- tetragonal CaPt₂AlGe [P4/nmm], neutral Ge antisite on the Al site, supercell of 30 atoms: r²SCAN mean outward shift of the defect site's first shell of neighbours 0.004 Å, largest shift of a host atom 0.020 Å
- Ni3CuAl6 [P3m1]: SevenNet-0 (machine-learned potential) bulk modulus 131 GPa
- tetragonal CrMn₂Ni [P4/mmm], vanadium atom occupying a Cr lattice site, substituted fraction x = 1/8: r²SCAN (remark: doubtful) density of states within about 0.4 eV of the Fermi level 0.663 states/eV per atom, net spin moment of the cell 39.77 μB, largest spin moment on one atom 3.293 μB
- tetragonal TiCo₂Pt [P4/mmm], neutral Co antisite on the Pt site, supercell of 32 atoms: r²SCAN density of states within about 0.4 eV of the Fermi level 0.609 states/eV per atom, spin polarisation near the Fermi level -81.89 %, net spin moment of the cell 15.44 μB, largest spin moment on one atom 1.555 μB
- rhombohedral HgInPSe [R3m], (112̄0) facet, d_slab = 10.5 Å: WC electron affinity 4.27 eV
- Zr3S5Te, P substituting for S (site 1 of 2) in a sheet, 1 in 20: HSE work function 6.23 eV
- cubic PtPdCu₂ [Fm3̄m], (110) facet, d_slab = 4.2 Å: HISS+SOC (remark: doubtful: it includes the strain energy of another functional's geometry) surface energy 1.54 J/m²
- orthorhombic La₂YPt₄Ga₃ [C222], neutral Y antisite on the La site, 30-atom supercell, elemental reference states: r²SCAN (remark: doubtful: it includes the strain energy of another functional's geometry) formation energy 0.09 eV
- tetragonal YRh₂GaSi [P4/nmm], neutral Y monovacancy, supercell of 30 atoms: r²SCAN mean outward shift of the defect site's first shell of neighbours -0.019 Å, largest shift of a host atom 0.153 Å
- monoclinic ordered Cd₀.₅Zn₀.₅S [Cm]: HISS calculated smallest direct gap 3.015 eV
- trigonal NaAgCdSe₂ [P3m1], (112̄0) facet, d_slab = 6.5 Å: r²SCAN calculated smallest direct gap 1.997 eV
- monoclinic BeZnCd₂SeTe₃ [Cm]: HSE volume 28.7 Å³ per atom
- Na2Li2ZrS3O [Cm]: HSE calculated band gap 2.93 eV
- orthorhombic V₂WCr₃ [Cmmm]: r²SCAN calculated band gap 0.00 eV
- triclinic Ba₂LaRuO₆ [P1̄], neutral O monovacancy (site 2 of 3), supercell of 30 atoms: HSE (remark: not the ground state) calculated gap between filled and empty levels 0.459 eV, net spin moment of the cell 7 μB, largest spin moment on one atom 1.853 μB
- ZrP2O6F2 [P-3m1], sheet, 1 layer: HSE06+D3 cleavage energy 0.20 J/m²